Zr2HfMgN4 (P4/mmm, #123); r2SCAN; theoretical density 7.93 g/cm^3; decomposition energy (negative if stable) 3 meV atom⁻¹; cohesive energy per atom 6.64 eV atom⁻¹; DOS at the Fermi level 0.15 per eV per atom
ZrSm2PbO7 (Pmm2, #25); r2SCAN; theoretical density 7.69 g/cm^3
Zr2Si2SbTe (P21/m); r2SCAN; theoretical density 6.49 g/cm^3; decomposition energy (negative if stable) 74 meV atom⁻¹; cohesive energy per atom 4.96 eV atom⁻¹; DOS at the Fermi level 0.22 per eV per atom
AlZn17ZrLa17Si18 (Pmm2, #25); r2SCAN; theoretical density 5.65 g/cm^3; decomposition energy (negative if stable) 27 meV atom⁻¹; cohesive energy per atom 4.13 eV atom⁻¹; DOS at the Fermi level 0.57 per eV per atom